Zr2TiNi2Pd2As4 [#6] / DFT-r2SCAN / resistivity times mean free path along worst axis 317 ×10⁻¹⁶ Ω m²
Tl2CdSiS4 [#121] / r2SCAN+rVV10 / mean Bader basin volume (Tl) 26.5 Å³ / mean Bader basin volume (Cd) 19.3 Å³ / mean Bader basin volume (Si) 5.9 Å³ / mean Bader basin volume (S) 28.6 Å³
Lu7Te [#63] / DFT-r2SCAN / reflectance (450 nm) 49 % / reflectance (550 nm) 48 % / reflectance (633 nm) 52 % / reflectance (650 nm) 52 %
MgZn2In [#123] / DFT-r2SCAN / field gradient Vzz (Mg) -0.07 ×10²¹ V/m² / field gradient's asymmetry (Mg) 0.00 / quadrupole coupling size (Mg) 0.356 MHz / highest NQR line (Mg) 0.107 MHz / field gradient Vzz (Zn) -0.38 ×10²¹ V/m² / field gradient's asymmetry (Zn) 0.55
Y5SiSe4 [#87] / DFT-r2SCAN / colour CIELAB (L*) 56 / colour CIELAB (a*) -8 / colour CIELAB (b*) -3 / colour CIELAB (C*) 9
ScNiRhAu [Pmmm] / DFT-r2SCAN / field gradient Vzz (Sc) 0.81 ×10²¹ V/m² / field gradient's asymmetry (Sc) 0.78 / quadrupole coupling size (Sc) 4.31 MHz / highest NQR line (Sc) 0.864 MHz / field gradient Vzz (Ni) -1.81 ×10²¹ V/m² / field gradient's asymmetry (Ni) 0.39
Cu2BeSiS4 [#121] / DFT-r2SCAN / elastic constant (C11) 133 GPa / elastic constant (C12) 74.4 GPa / elastic constant (C13) 73.9 GPa / elastic constant (C33) 136 GPa / elastic constant (C44) 59.9 GPa / elastic constant (C66) 60.4 GPa
YV6Ge6 [Immm] / DFT-r2SCAN / unscreened plasma energy of free electrons 2.43 eV / least unscreened plasma energy over polarisations 1.93 eV / lowest plasmon 18.90 eV / sunlight absorbed by an opaque piece 47 % / daylight through a 10 nm film 28 % / width of hyperbolic range 0.00 eV
Ca3EuI8 [#166] / r2SCAN + SOC / spin magnetisation 0.16 T
TiTaB4 [#191] / DFT-r2SCAN / resistivity times mean free path along worst axis 8.64 ×10⁻¹⁶ Ω m²
La2RuIn8 [#123] / DFT-r2SCAN / mean Bader charge (La) 1.23 e / mean Bader charge (Ru) -0.90 e / mean Bader charge (In) -0.20 e
La3Se5 [#193] / r2SCAN+rVV10 / formation energy -2.20 eV per atom